Mg2PtAuGa (C2/c)
functional: DFT (r2SCAN)
cell volume per atom: 18.1 Å³/atom

tetragonal ordered Ta0.5Nb0.5SiAs (P4mm)
functional: r2SCAN+SOC
cell volume per atom: 16.1 Å³/atom

CH2N4 (P1), at 6 GPa
functional: r2SCAN+D3(BJ)
cell volume per atom: 8.2 Å³/atom

orthorhombic C2 Hf1 Si1 (Pmc21)
functional: DFT-PBEsol
cell volume per atom: 12.5 Å³/atom